Computed values

We ran r2SCAN on Cu (Fm-3m) (in tension along [221], other stresses relaxed) and found that its interatomic distance for the most elongated Cu–Cu neighbor pair under 0% tensile strain is 2.527 Å, its interatomic distance for the most elongated Cu–Cu neighbor pair under 1% tensile strain is 2.552 Å, its interatomic distance for the most elongated Cu–Cu neighbor pair under 2.5% tensile strain is 2.591 Å, its interatomic distance for the most elongated Cu–Cu neighbor pair under 5% tensile strain is 2.664 Å, its interatomic distance for the most elongated Cu–Cu neighbor pair under 6.2% tensile strain is 2.704 Å and its interatomic distance for the most elongated Cu–Cu neighbor pair under 7.5% tensile strain is 2.746 Å.